Calculated properties

Q: What does r2SCAN give for Hf3 S1 [R-3c]?
A: The min. optical phonon freq. at Γ (imag. as negative) is 58.49 1/cm.

Task: estimate the GFN1-xTB (tight binding) result for C1 Si1 Sn6 [P3m1].
Answer: min. optical phonon freq. at Γ (imag. as negative) -35.51 1/cm

Task: estimate the r2SCAN result for Ba2SrB2O6 [R-3m].
Answer: min. optical phonon freq. at Γ (imag. as negative) 78.06 1/cm, orientation-averaged phonon thermal conductivity at 300 K 1.564 W m-1 K-1, phonon thermal conductivity along the c-axis at 300 K 1.668 W m-1 K-1 and average lattice thermal conductivity of the isotopically pure crystal at 300 K 1.571 W m-1 K-1

Task: estimate the MACE-MPA-0+D3(BJ) (machine-learned potential) result for Ba3 Hf1 O9 Sn1 Zr1 [P3m1].
Answer: min. optical phonon freq. at Γ (imag. as negative) 88.87 1/cm

Q: What does HSE06 give for Cr1 Ir1 Ta2 [P4/mmm]?
A: The min. optical phonon freq. at Γ (imag. as negative) is 112.1 1/cm.

Q: What does r2SCAN give for Co1 Ni2 Sc3 [P4/mmm] (remark: doubtful)?
A: The min. optical phonon freq. at Γ (imag. as negative) is 104.2 1/cm.

Q: What does r2SCAN give for Heusler TiCo2Ga (+4.5% (001) biaxial strain)?
A: The min. optical phonon freq. at Γ (imag. as negative) is 192.2 1/cm.

Q: What does PBEsol give for WPt2 [Immm] (at 4 GPa)?
A: The min. optical phonon freq. at Γ (imag. as negative) is 114.8 1/cm.

Task: estimate the PBEsol result for Al1 Mg1 Sr2 [P4mm].
Answer: min. optical phonon freq. at Γ (imag. as negative) 55.16 1/cm

Task: estimate the PBEsol result for B3 In2 P5 [Imm2].
Answer: min. optical phonon freq. at Γ (imag. as negative) 40.62 1/cm

Task: estimate the r2SCAN result for LaCoSn5 [P4/mmm].
Answer: min. optical phonon freq. at Γ (imag. as negative) -27.77 1/cm

In the lab, MgSnO3 (phase not stated) shows a thermal conductivity of 0.0761 W/(cm K) (317.3 K, bulk density 5.18 g/cm3, water absorption 0.26%) and a thermal conductivity of 0.0808 W/(cm K), or 8.08 W/(m K) (321.7 K, bulk density 5.18 g/cm3, water absorption 0.26%).
Q: What does r2SCAN give for LiNbO3-type MgSnO3?
A: The min. optical phonon freq. at Γ (imag. as negative) is 194.8 1/cm, the orientation-averaged phonon thermal conductivity at 300 K is 17.73 W m-1 K-1, the κ_L perpendicular to c at 300 K is 16.45 W m-1 K-1, the phonon thermal conductivity along the c-axis at 300 K is 20.30 W m-1 K-1 and the average lattice thermal conductivity of the isotopically pure crystal at 300 K is 18.20 W m-1 K-1.